DFT results

Within PBEsol, InSc2BN4 [#8] is found to have a frequency of the lowest Γ-point optical mode (negative values denote imaginary frequencies) of -459.7 cm^-1.
Within LDA, HgMnS2 [#156] (remark: not the ground state) is found to have a frequency of the lowest Γ-point optical mode (negative values denote imaginary frequencies) of 35.23 cm^-1.
Within MACE-MPA-0 (machine-learned potential), Cd3HgZnTe5 [Cm] is found to have a frequency of the lowest Γ-point optical mode (negative values denote imaginary frequencies) of 24.92 cm^-1.
RuAl2 [#139] (biaxially strained by -1% in the (001) plane) was studied in PBEsol, where its frequency of the lowest Γ-point optical mode (negative values denote imaginary frequencies) equals 255.5 cm^-1.
Within r2SCAN, TiGa3 [Pm-3m] is found to have a frequency of the lowest Γ-point optical mode (negative values denote imaginary frequencies) of 146.5 cm^-1.
Within PBEsol, lithium gallium sulfide [#156] is found to have a frequency of the lowest Γ-point optical mode (negative values denote imaginary frequencies) of 74.64 cm^-1.
Within PET-OMAD-S (machine-learned potential), magnesium germanium nitride [#160] (biaxially strained by +2% in the (0001) plane) is found to have a frequency of the lowest Γ-point optical mode (negative values denote imaginary frequencies) of 159.7 cm^-1.
cubic Laves phase SrRh2 was studied in PET-OMat-S (machine-learned potential), where its frequency of the lowest Γ-point optical mode (negative values denote imaginary frequencies) equals 66.53 cm^-1.